First-principles data

formula  system  functional  remark  reaction threshold energy from thermochemistry at 0 K [eV]
the gas-phase dissociative electron attachment e⁻ + HNO → NH⁻ + O  -  ωB97M-V//ωB97X-D3(BJ)  not checked against measurements  4.78
gas-phase ion-pair formation e⁻ + GeCp2 → GeCp⁺ + Cp⁻ + e⁻  -  B2GP-PLYP-D3(BJ)//ωB97X-D3(BJ)  not checked against measurements  6.07
gas-phase electron-impact dissociative ionization e + Si(NH₂)₄ → Si(NH₂)₃⁺ + NH₂ + 2e  -  ωB97M-V//ωB97X-D3(BJ)  not checked against measurements  10.15
dissociative electron ionisation of an isolated HfF₂(OH)₂ molecule giving neutral HfF(OH)₂, F⁺ and 2 outgoing electrons  -  B2GP-PLYP-D3(BJ)//ωB97X-D3(BJ)  not checked against measurements  24.30
dissociative electron attachment to gas-phase Co(CO)(NO)(PF₃) producing Co(NO)(PF₃)⁻ and CO  -  B2GP-PLYP-D3(BJ)//ωB97X-D3(BJ)  not checked against measurements  0.10
electron-induced dipolar dissociation of gaseous ZrCl₂ into Cl⁻ and ZrCl⁺  -  ωB97M-V//ωB97X-D3(BJ)  not checked against measurements  8.29
dissociative electron attachment to gas-phase Os(OH)₃ producing Os(OH)₂⁻ and OH  -  r²SCAN-D4//ωB97X-D3(BJ)  not checked against measurements  2.21
the gas-phase dissociative ionization e⁻ + GaF3(thf) → GaF3⁺ + THF + 2 e⁻  thf: tetrahydrofuran  B2GP-PLYP-D3(BJ)//ωB97X-D3(BJ)  not checked against measurements  15.55